r²SCAN gives Ca/Ti co-substituted wurtzite AlN with cation-site fractions of 16.7% Ca and 16.7% Ti ((0001) film at +1% biaxial strain, one quasi-random Al32Ca8Ti8N48 cell, uniform polarization reversal through the layered hexagonal structure) (remark: not checked against measurements) a polarization reversal barrier of 281.2 meV per formula unit, an end-point energy difference of the switching path (final minus initial) at fixed dopant arrangement of -4.2 meV per formula unit and a spontaneous polarisation along c, taken as half the switched charge of 113.9 μC cm⁻².

HSE06 on r2SCAN+rVV10 geometries gives cerium-doped HfO2 in the polar Pca2_1 phase, Ce on 6.25% of cation sites ((001) film at +3% biaxial strain, one quasi-random Hf30Ce2O64 cell, uniform polarization reversal with oxygen crossing the cation planes, through Pbcm) (remark: not checked against measurements) a polarization reversal barrier of 214.9 meV per formula unit.

r2SCAN+rVV10 predicts that wurtzite AlN with Zn on 16.7% of the cation sites and Ti on 16.7% of the cation sites ((0001) film at 0% biaxial strain, one quasi-random Al32Zn8Ti8N48 cell, uniform polarization reversal through the layered hexagonal structure) (remark: not checked against measurements) has a polarization reversal barrier of 328.2 meV per formula unit, an end-point energy difference of the switching path (final minus initial) at fixed dopant arrangement of -2.4 meV per formula unit and a spontaneous polarisation along c, taken as half the switched charge of 128.8 μC cm⁻².

r2SCAN+rVV10 gives Li/Ti co-substituted wurtzite AlN with cation-site fractions of 2.08% Li and 4.17% Ti (stress-free, one quasi-random Al45Ti2LiN48 cell, uniform polarization reversal through the layered hexagonal structure) (remark: not checked against measurements) a polarization reversal barrier of 177.1 meV per formula unit, an end-point energy difference of the switching path (final minus initial) at fixed dopant arrangement of -1.1 meV per formula unit and a spontaneous polarisation along c, taken as half the switched charge of 132.8 μC cm⁻².

GGA-PBEsol gives wurtzite-structure ZnO with 25% of its cation sites occupied by Cd ((0001) film at -1% biaxial strain, one quasi-random Zn36Cd12O48 cell, uniform polarization reversal through the layered hexagonal structure) (remark: not checked against measurements) a polarization reversal barrier of 269.9 meV per formula unit, an end-point energy difference of the switching path (final minus initial) at fixed dopant arrangement of 0.7 meV per formula unit and a spontaneous polarisation along c, taken as half the switched charge of 84.1 μC cm⁻².

HSE06 on r2SCAN+rVV10 geometries predicts that Li/P co-substituted wurtzite AlN with cation-site fractions of 8.33% Li and 8.33% P (stress-free, one quasi-random Al40Li4P4N48 cell, lowest unconstrained path found for polarization reversal in 48 formula units) (remark: not checked against measurements) has a polarization reversal barrier of 61.6 meV per formula unit.

HSE06 on r2SCAN+rVV10 geometries gives yttrium-doped HfO2 in the polar Pca2_1 phase, Y on 12.5% of cation sites with compensating V_O on 3.12% of O sites ((111) film at +2% biaxial strain, one quasi-random Hf28Y4O62 cell, lowest unconstrained path found for polarization reversal in 32 formula units) (remark: not checked against measurements) a polarization reversal barrier of 27.6 meV per formula unit.

r2SCAN+rVV10 predicts that wz-AlN with Si and compensating vacancies on 6.25% and 2.08% of the cation lattice sites, respectively ((0001) film at +2% biaxial strain, one quasi-random Al44Si3N48 cell, lowest unconstrained path found for polarization reversal in 48 formula units) (remark: not checked against measurements) has a polarization reversal barrier of 65.4 meV per formula unit.

LDA predicts that wz-ZnO with Ga and compensating vacancies on 12.5% and 6.25% of the cation lattice sites, respectively (stress-free, one quasi-random Zn39Ga6O48 cell, uniform polarization reversal through the layered hexagonal structure) (remark: not checked against measurements) has a polarization reversal barrier of 73.6 meV per formula unit and an end-point energy difference of the switching path (final minus initial) at fixed dopant arrangement of 7.1 meV per formula unit.

HSE06 on r2SCAN+rVV10 geometries gives Pca2₁ Hf0.5Zr0.5O2 with 3.12% Sc on cation sites and 1.56% H on anion sites (stress-free, one quasi-random Zr16Hf15ScO63H cell, uniform polarization reversal with the polar and spacer layers swapping roles) (remark: not checked against measurements; may be too low, as this method's own top may lie elsewhere; another path to the same state is lower) a polarization reversal barrier of 54.8 meV per formula unit.

GGA-PBEsol predicts that cerium-doped ZrO2 in the polar Pca2_1 phase, Ce on 12.5% of cation sites ((001) film at 0% biaxial strain, one quasi-random Zr28Ce4O64 cell, uniform polarization reversal through the tetragonal structure) (remark: not checked against measurements) has a polarization reversal barrier of 23.6 meV per formula unit, an end-point energy difference of the switching path (final minus initial) at fixed dopant arrangement of 2.9 meV per formula unit and a spontaneous polarisation along c, taken as half the switched charge of 47.9 μC cm⁻².

r2SCAN+rVV10 gives B4 GaN with 4.17% As occupancy of the anion site (stress-free, Ga48N46As2 cell, lowest unconstrained path found for polarization reversal in 48 formula units) (remark: not checked against measurements) a polarization reversal barrier of 116.9 meV per formula unit.

GGA-PBEsol predicts that strontium-doped Hf0.5Zr0.5O2 in the polar Pca2_1 phase, Sr on 3.12% of cation sites with compensating V_O on 1.56% of O sites ((001) film at +1% biaxial strain, one quasi-random Zr16Hf15SrO63 cell, lowest unconstrained path found for polarization reversal in 32 formula units) (remark: not checked against measurements) has a polarization reversal barrier of 26.3 meV per formula unit.

r2SCAN+rVV10 gives wurtzite AlN with In on 12.5% of the cation sites and Gd on 12.5% of the cation sites (stress-free, one quasi-random Al36In6Gd6N48 cell, lowest unconstrained path found for polarization reversal in 48 formula units) (remark: not checked against measurements) a polarization reversal barrier of 75.3 meV per formula unit.

r2SCAN+rVV10 gives Be/Ti co-substituted wurtzite GaN with cation-site fractions of 4.17% Be and 4.17% Ti (stress-free, one quasi-random Ga44Be2Ti2N48 cell, lowest unconstrained path found for polarization reversal in 48 formula units) (remark: not checked against measurements) a polarization reversal barrier of 113.9 meV per formula unit.

HSE06 on r2SCAN+rVV10 geometries predicts that wz-ZnO with Ce and compensating vacancies on 4.17% and 4.17% of the cation lattice sites, respectively (stress-free, one quasi-random Zn44Ce2O48 cell, uniform polarization reversal through the layered hexagonal structure) (remark: not checked against measurements; includes an atom's hop to another site) has a polarization reversal barrier of 135.6 meV per formula unit.